Formula & Space group & Functional & Crystal density [g/cc] & Decomposition energy (negative if stable) [meV/atom] & Energy of cohesion [eV per atom] & Fermi-level density of states [per eV per atom] \\
\hline
Al2 Cu1 Ni1 & Fm$\bar{3}$m & GGA-PBE & 5.79 & 27 & 4.22 & 0.23 \\